Simulation summary

[HSE06 ΔSCF on r²SCAN geometries] InGaZnO4 (amorphous, low density, 5.53 g/cm³), hydroxyl's O at interstitial H (charge -1; with two electrons trapped on metals) (remark: a learned potential made the glass; some sites may ionize in a larger cell; some sites aren't minima in HSE06; most sites include a lasting rearrangement of the glass; most sites are probably less stable than at charge +1): scatter (1σ) of the core-level O 1s binding-energy shift (over 32 sites) = 0.65 eV
[LAK ΔSCF on r²SCAN geometries] amorphous mixed oxide of indium, gallium and zinc in the atomic proportions 1:3:6, O atom (of those within 4 Å) whose 1s level changes most at interstitial H (charge -1) (remark: not checked against measurements; a learned potential made the glass; some sites include a lasting rearrangement of the glass; most sites probably have a lower form): scatter (1σ) of the core-level O 1s binding-energy shift (over 16 sites) = 0.52 eV
[r²SCAN ΔSCF] amorphous mixed oxide of indium, gallium and zinc in the atomic proportions 1:4:1, O atom (of those within 4 Å) whose 1s level changes most at interstitial H (charge -1) (remark: not checked against measurements; a learned potential made the glass; some sites include a lasting rearrangement of the glass; most sites probably have a lower form): scatter (1σ) of the core-level O 1s binding-energy shift (over 8 sites) = 0.51 eV
[LAK ΔSCF on r²SCAN geometries] amorphous mixed oxide of indium, gallium and zinc in the atomic proportions 3:1:1, O atom (of those within 4 Å) whose 1s level changes most at an O vacancy holding one H (charge +1) (remark: not checked against measurements; a learned potential made the glass; some sites include a lasting rearrangement of the glass): scatter (1σ) of the core-level O 1s binding-energy shift (over 12 sites) = 0.42 eV
[r²SCAN ΔSCF] amorphous Ga2O3, O atom (of those within 4 Å) whose 1s level changes most at an O vacancy holding one H (charge +1) (remark: not checked against measurements; a learned potential made the glass; some sites include a lasting rearrangement of the glass): scatter (1σ) of the core-level O 1s binding-energy shift (over 12 sites) = 0.53 eV
[HSE06 ΔSCF on r²SCAN geometries] amorphous In-Ga mixed oxide with a molar In-to-Ga ratio of 1:1, O atom (of those within 4 Å) whose 1s level changes most at an O vacancy holding one H (charge +1) (remark: not checked against measurements; a learned potential made the glass; some sites include a lasting rearrangement of the glass): scatter (1σ) of the core-level O 1s binding-energy shift (over 12 sites) = 0.28 eV
[r²SCAN ΔSCF] amorphous Ga-Zn mixed oxide with a molar Ga-to-Zn ratio of 1:1, O atom (of those within 4 Å) whose 1s level changes most at an O vacancy (charge +2) (remark: not checked against measurements; a learned potential made the glass; some sites include a lasting rearrangement of the glass): scatter (1σ) of the core-level O 1s binding-energy shift (over 8 sites) = 0.73 eV
[HSE06 ΔSCF on r²SCAN geometries] amorphous In-Ga mixed oxide with a molar In-to-Ga ratio of 1:2, hydroxyl's O at interstitial H (charge -1; with two electrons trapped on metals) (remark: a learned potential made the glass; some sites may ionize in a larger cell; most sites include a lasting rearrangement of the glass; most sites are probably less stable than at charge +1): scatter (1σ) of the core-level O 1s binding-energy shift (over 8 sites) = 0.48 eV
[HSE06 ΔSCF on r²SCAN geometries] amorphous mixed oxide of indium, gallium and zinc in the atomic proportions 4:2:3, O atom (of those within 4 Å) whose 1s level changes most at an O vacancy (charge +2) (remark: not checked against measurements; a learned potential made the glass; some sites aren't minima in HSE06; some sites include a lasting rearrangement of the glass): scatter (1σ) of the core-level O 1s binding-energy shift (over 21 sites) = 0.59 eV
[HSE06 ΔSCF on r²SCAN geometries] amorphous In-Ga-Zn oxide (In:Ga:Zn = 10:1:1), O atom (of those within 4 Å) whose 1s level changes most at an O vacancy (charge +2) (remark: not checked against measurements; a learned potential made the glass; some sites aren't minima in HSE06; some sites include a lasting rearrangement of the glass): scatter (1σ) of the core-level O 1s binding-energy shift (over 16 sites) = 0.36 eV